HRhS$_{2}$ in Pmn2$_{1}$, -1% biaxial strain in the (010) plane
functional: HSE06+D3
remark: doubtful: the k-points may have missed a band edge, or a crossing of bands
computed bandgap energy: 1.5 eV

Mg$_{2}$Rh$_{6}$C in Fm-3m
functional: HSE06 hybrid DFT
computed bandgap energy: 0.0 eV

Sc$_{2}$TiAlC in P4/mmm
functional: MS1
computed bandgap energy: 0.0 eV

Ni$_{2}$InSn in P-6m2
functional: HSE06 hybrid DFT
computed bandgap energy: 0.0 eV